Calculated properties

Crystal & Symmetry & System & Functional & Remark & Result \\
\hline
Ru(Me-amd)(CO)2 adsorbed on Ru(10-15) precovered with 23.6 B per nm² & - & 1.69 nm² cell, Me-amd: N,N'-dimethylacetamidinate & r²SCAN+rVV10//rev-vdW-DF2 & the same calculation in rev-vdW-DF2 missed its lab check on clean surfaces; the search may have missed a lower arrangement of the layer; it binds differently on the clean surface & adsorption energy difference from the bare surface (positive if weaker) 0.50 eV \\
clean Ge(100)-p(2×2) with buckled dimers & - & band of the N-C stretch of CH3 bonded to N (mixed with the N-C stretch of CH2 bonded to C and N; rock of CH3 bonded to C; the highest in wavenumber of 3 such; one mode per cell) at the reacting site after the step Hf(NEtMe)4 → Hf(NEtMe)3* + NEtMe*, 1.3 nm² per periodic cell & r²SCAN+rVV10 & the product may have lower forms & harmonic frequency 1207 cm⁻¹ \\
(101)-oriented α-cristobalite SiO2 with 4.9 single surface silanol groups per square nanometer & - & etch step (*O)SiF(CH3)2 + H2O(g) → *OH + SiF(CH3)2(OH)(g) (H2O breaking the last Si-O back bond), A_cell = 1.63 nm² & rev-vdW-DF2//r²SCAN+rVV10 & not checked against measurements & ΔE_ads prior to reaction (< 0 when bound) -0.63 eV; energy of reaction for infinitely separated reactants and products 0.42 eV; reaction energy ΔE_r (free reactants to adsorbed products, desorption excluded) -0.35 eV; energy required to desorb the volatile reaction product 0.77 eV \\
YAG (Al5O12Y3) & Ia-3d, No. 230 & point defect P_Y & DD-RSH-CAM & the host's gap may be too wide & (0/2-) thermodynamic transition level above the valence band edge 6.32 eV; (0/2-) thermodynamic transition level below the conduction band edge 1.76 eV \\